Computed values

We ran r2SCAN shifted to the HSE06 gap on CsTe₂O₆ (R-3m, No. 166) and found that its refractive index extrapolated to infinite wavelength is 2.33, its optical dielectric constant is 5.41, its real refractive index (589 nm) is 2.81, its long-wavelength birefringence is 0.342, its Δn(589 nm) is 0.024 and its E_onset (direct absorption, α = 1/μm) is 1.55 eV.
We ran r²SCAN on Lu₃Ge₄ (Cmcm, No. 63) and found that its R(450 nm) is 51 %, its R(550 nm) is 52 %, its R(633 nm) is 54 % and its R(650 nm) is 54 %.
We ran r2SCAN + spin-orbit coupling on Fe₁₅Pd (Pm-3m, No. 221) and found that its μ₀M_spin is 2.46 T.
We ran r²SCAN on NbV₂C₂ (R-3m, No. 166) and found that its average Bader charge of Nb is 1.68 e, its average Bader charge of V is 0.95 e and its average Bader charge of C is -1.80 e.
We ran r2SCAN+U on C-type vanadium(III) metaphosphate and found that its CBM effective mass is 26.00 mₑ.
We ran r2SCAN+rVV10 on C12H8CdN10S2 (Aea2) and found that its CBM effective mass is 2.70 mₑ.
When TiSn₉O₂₀ (C2/m, No. 12) is calculated with r²SCAN, the electron effective mass along [101] is 0.24 mₑ, the effective electron mass in the b direction is 0.28 mₑ and the m_e* at 25° from c is 0.30 mₑ.
We ran r2SCAN+U on Mn3CrO8 (P63mc) and found that its ab-plane effective electron mass is 8.7 mₑ and its m_e*[001] is 2.8 mₑ.
We ran r²SCAN on YAmN₂ (R-3m, No. 166) and found that its magnetic moment is 1.50 μ_B/atom.
When IrCu₆Zn₁₀ (P-31m, No. 162) is calculated with r²SCAN, the number of electrons in occupied 5d states per Ir atom is 8.6, the band center ε_5d − E_F of occupied Ir states is -2.16 eV, the number of electrons in occupied 3d states per Cu atom is 9.8, the band center ε_3d − E_F of occupied Cu states is -3.37 eV, the number of electrons in occupied 3d states per Zn atom is 10 and the band center ε_3d − E_F of occupied Zn states is -7.65 eV.
When hafnium pentatelluride (HfTe₅) (Cm, No. 8) is calculated with r2SCAN shifted to the HSE06 gap + spin-orbit coupling, the refractive index extrapolated to infinite wavelength is 4.97, the optical dielectric constant is 24.7, the real refractive index (589 nm) is 3.45, the long-wavelength birefringence is 2.671, the Δn(589 nm) is 0.379 and the E_onset (direct absorption, α = 1/μm) is 0.62 eV.
When Sr₂SnTe₃ (Immm, No. 71) is calculated with r2SCAN+rVV10, the number of electrons in occupied 5s states per Sn atom is 1.9, the normalized first moment of the occupied Sn 5s projected density of states about the VBM is -5.57 eV, the number of electrons in occupied 5p states per Sn atom is 1.8, the number of electrons in occupied 5s states per Te atom is 1.8, the normalized first moment of the occupied Te 5s projected density of states about the VBM is -10.33 eV and the number of electrons in occupied 5p states per Te atom is 5.1.